First-principles data

Q: What does HSE06 give for intermetallic Zr4CoPt (P4/mcc, no. 124) (remark: doubtful: it includes the strain energy of another functional's geometry)?
A: The energy of formation is -0.44 eV per atom.

Q: What does rMS-RPBEl give for the (010) surface of Ge3Si (Pmc21) (6.9 Å film, hydrogen-capped)?
A: The electron affinity is 3.21 eV.

Q: What does PBEsol give for Zn substituting for Al in Ta2AlC MAX phase (P63/mmc) (1 in 8)?
A: The density of states within about 0.4 eV of the Fermi level is 0.318 states/eV per atom.

Q: What does r²SCAN give for LaIr2GaGe (lanthanum iridium gallium germanide) (P4/nmm, no. 129)?
A: The energy of formation is -0.87 eV per atom.

Q: What does PET-OMAD-S (machine-learned potential) give for Rb2TiBr4I2 (C2/m, no. 12)?
A: The volume is 34.2 Å³ per atom.

Task: estimate the PET-MAD-S 1.6 (machine-learned potential) result for SrCaInN (strontium calcium indium nitride) (Cmcm, no. 63).
Answer: volume 24.4 Å³ per atom

Q: What does HSE06 give for Al5GaP2As4 (C2, no. 5)?
A: The volume is 17.5 Å³ per atom.

Task: estimate the r²SCAN+SOC result for the (11-20) face of Ti2GaC (titanium gallium carbide) (R-3m, no. 166) (6.1 Å film).
Answer: surface energy 2.53 J/m²

Q: What does PBEsol give for the point defect Bi_Mg in Mg2TiIn3S8 (magnesium titanium indium sulfide) (R-3m, no. 166) (1 in 4)?
A: The lattice constant a is 7.638 Å, the lattice constant c is 18.57 Å, the mean distance from the doped site to its 4 nearest neighbours is 2.645 Å and the change in volume per atom is 3.409 %.

Q: What does WC give for the point defect Bi_Ca in kutnohorite CaMnC2O6 (1 in 4)?
A: The net spin moment of the cell is 21 μB and the largest spin moment on one atom is 4.546 μB.

Task: estimate the r²SCAN+SOC result for LaIrGe (P63/mmc).
Answer: density of states within about 0.2 eV of the Fermi level 0.750 states/eV per atom

Task: estimate the HSE06 result for B1 scandium monoselenide.
Answer: density of states within about 0.4 eV of the Fermi level 0.497 states/eV per atom

Task: estimate the WC result for GeSnO4 (P21/c).
Answer: mean electron mass 0.18 electron masses

Task: estimate the PBEsol result for CaLaS2 (P4/mmm).
Answer: volume 23.6 Å³ per atom

Q: What does HISS give for the (100) surface of Ca3Pd2 (P4/mbm) (15.4 Å film) (remark: doubtful)?
A: The density of states within about 0.2 eV of the Fermi level is 0.422 states/eV per atom.

Task: estimate the HSE06 result for the point defect Be_Zn in chalcopyrite zinc germanium arsenide (1 in 8) (remark: doubtful: it includes the strain energy of another functional's geometry).
Answer: substitution energy 0.12 eV

Q: What does rVV10 give for the point defect In_Ru in CaRuO3 (calcium ruthenium trioxide) (Cmcm, no. 63) (1 in 6)?
A: The density of states within about 0.4 eV of the Fermi level is 0.700 states/eV per atom.

Q: What does PBEsol give for the point defect Re_W (site 3 of 3) in intermetallic Ta6W5Al (C2/m, no. 12) (1 in 10)?
A: The density of states within about 0.4 eV of the Fermi level is 0.602 states/eV per atom.

Q: What does r²SCAN give for Ta substituting for W (next to 2 Mo, 1 Nb and 5 W) in NbW4Mo (C2/m) (1 in 24)?
A: The lattice constant a is 9.542 Å, the lattice constant b is 4.520 Å, the lattice constant c is 5.501 Å, the mean distance from the doped site to its 8 nearest neighbours is 2.785 Å and the change in volume per atom is 0.341 %.

Task: estimate the mBEEF result for Bi substituting for Mo (site 3 of 3) in WMo3S2Te6 (Pm) (1 in 6).
Answer: density of states within about 0.4 eV of the Fermi level 0.322 states/eV per atom

Task: estimate the HISS result for the (10-10) face of intermetallic LuPtSn (P-62m, no. 189) (6.4 Å film).
Answer: work function 3.55 eV

Task: estimate the HSE06 result for the (100) face of FrAuI2Cl (I4/mmm, no. 139) (12.2 Å film).
Answer: mean distance to the nearest neighbour 2.816 Å, distance between the film's outermost nuclei 12.10 Å and shortest distance between two atoms 2.286 Å

Task: estimate the TM result for La2Pd4P3 (lanthanum palladium phosphide) (C2, no. 5).
Answer: density of states within about 0.4 eV of the Fermi level 0.266 states/eV per atom

Q: What does HISS give for the (110) face of intermetallic IrCoPtAl (P4mm, no. 99) (3.9 Å film)?
A: The net moment is 0.82 μB per atom.